{"compound": "indium digermanate", "space_group": "C2/m", "system": "at the lattice parameters of Y2Ge2O7", "measured": "unstrained In2Ge2O7 (C2/m): band gap 4.43 eV", "method": "r2SCAN+D3(BJ)", "computed minimum direct band gap [eV]": 2.053}
{"compound": "ordered GaP0.75Sb0.25", "space_group": "P-43m", "method": "HSE06", "computed minimum direct band gap [eV]": 1.104}
{"compound": "Ga2 Po1 Se4", "space_group": "I4/m", "method": "DD-RSH-CAM", "computed minimum direct band gap [eV]": 2.633}
{"compound": "NiAs-type baria", "space_group": "P63/mmc", "measured": "BaO (NaCl type, Fm-3m): smallest direct gap 3.98 eV (single crystal, 2 K, direct gap at X point)", "method": "GLLB-SC", "computed minimum direct band gap [eV]": 5.355}
{"compound": "Mg4 S1 Se2 Te1", "space_group": "P-4m2", "method": "HSE06", "computed minimum direct band gap [eV]": 3.010}
{"compound": "Hg3Be2Se5 (mercury beryllium selenide)", "space_group": "R3m", "method": "r2SCANh", "computed minimum direct band gap [eV]": 0.532}
{"compound": "ordered Mg0.6Zn0.4O", "space_group": "C2/m", "system": "biaxially strained by +1.5% in the (010) plane", "method": "DSH", "computed minimum direct band gap [eV]": 6.136}
{"compound": "SrSb2SnO6", "space_group": "R3", "system": "+3% uniaxial strain along [0001]", "method": "rMGGAC", "computed minimum direct band gap [eV]": 3.718}
{"compound": "Ag2SiTe3", "space_group": "Cmc21", "method": "mTASK", "computed minimum direct band gap [eV]": 1.401}
{"compound": "Cu2 Mg1 S1 Se3 Sn1", "space_group": "Cm", "method": "HSE06", "computed minimum direct band gap [eV]": 1.149, "hole effective mass (harmonic mean over directions) [m0]": 0.366}
{"compound": "Ca2Zr3O8 (calcium zirconium oxide)", "space_group": "C2/m", "method": "PBE0", "computed minimum direct band gap [eV]": 6.372, "modulus of rigidity (Hill average) [GPa]": 52.61, "VRH Young's modulus [GPa]": 137.9, "polycrystalline Poisson's ratio ν (Hill average)": 0.311, "longitudinal sound velocity vl (polycrystalline) [km/s]": 6.667, "transverse acoustic velocity vT in polycrystalline form [km/s]": 3.494}
{"compound": "Sr2SH2", "space_group": "P-3m1", "method": "r2SCANh", "computed minimum direct band gap [eV]": 4.059}